Computed values

Task: estimate the one-shot HSE06 on r2SCAN+rVV10 orbitals and geometries result for a freestanding (001)-oriented monoclinic HfO2 (P21/c) thin film with a thickness of 2 cation layers (H2O adsorbed on both faces, 2 per 26 Å² on each) (remark: the same calculation in r2SCAN+rVV10 missed its lab check; the bare film is only metastable).
Answer: integral adsorption energy per H2O, starting from the uncovered film (negative for exothermic uptake) -1.499 eV

Task: estimate the r2SCAN+rVV10 result for a freestanding Hf0.5Zr0.5O2 membrane with (100) faces and 6 cation layers, derived from the antipolar orthorhombic Pbca polymorph (indices in the a, b, c = 10.0, 5.2, 5.1 Å setting, Hf/Zr alternating plane by plane, after adsorption of 1 HCl per side per 27 Å² cell) (remark: not checked against measurements; the bare film is only metastable).
Answer: integral adsorption energy per HCl, starting from the uncovered film (negative for exothermic uptake) -2.218 eV

Q: What does PBEsol on r2SCAN+rVV10 geometries give for a substrate-free ZrO2 film 6 cation layers thick, cut parallel to the (100) plane of the cubic Fm-3m crystal (H2O adsorbed on both faces, 2 per 26 Å² on each) (remark: the same calculation in r2SCAN+rVV10 missed its lab check; the film left that phase as it relaxed, and what it became depends on the search; the bare film was held to its symmetry)?
A: The integral adsorption energy per H2O, starting from the uncovered film (negative for exothermic uptake) is -2.209 eV.